- O$_{2}$SnZn in P2$_{1}$/c, No. 14: r2SCAN with independent particles and HSE06's gap, at long wavelengths static birefringence Δn (IPA) 0.043, long-wavelength refractive index (IPA) 2.11
- BaCu$_{2}$O$_{4}$ in Cmmm, No. 65: r2SCAN+rVV10 with independent particles and HSE06's gap, at long wavelengths static birefringence Δn (IPA) 0.649, long-wavelength refractive index (IPA) 2.09
- La$_{5}$O$_{12}$W$_{2}$ in C2/m, No. 12: r2SCAN+U with independent particles and r2SCAN+U's gap, at long wavelengths static birefringence Δn (IPA) 0.388, long-wavelength refractive index (IPA) 2.28
- O$_{3}$Ti$_{2}$ in Fddd, No. 70: r2SCAN+U with independent particles and r2SCAN+U's gap, at long wavelengths static birefringence Δn (IPA) 0.571, long-wavelength refractive index (IPA) 3.76
- chalcopyrite As$_{2}$SiZn: r2SCAN+rVV10 with independent particles and HSE06's gap, at long wavelengths static birefringence Δn (IPA) 0.020, long-wavelength refractive index (IPA) 3.22; vs expt.: refractive index = 3.19 (chalcopyrite, at 10600 nm)
- Ga$_{8}$In$_{4}$Li$_{6}$S$_{5}$Se$_{12}$Zn$_{2}$ in P$\bar{3}$m1, No. 164: r2SCAN with independent particles and HSE06's gap, at long wavelengths static birefringence Δn (IPA) 0.024
- LaSb$_{3}$Se$_{2}$Te$_{7}$ in R3m, No. 160: an independent-particle absorption spectrum (r2SCAN, shifted to HSE06's gap) static birefringence Δn (IPA) 0.589, spread of the absorption onset energy E$_{onset}$ between polarisations 0.02 eV, long-wavelength refractive index (IPA) 5.08, independent-particle electronic dielectric constant 25.80, theoretical maximum solar cell efficiency for a film 50 nm thick 8.4 %, calculated absorption onset relative to the band gap 0.12 eV
- B$_{17}$Ga$_{3}$N$_{18}$ in Amm2, No. 38: r2SCAN with independent particles and HSE06's gap, at long wavelengths static birefringence Δn (IPA) 0.277, long-wavelength refractive index (IPA) 1.67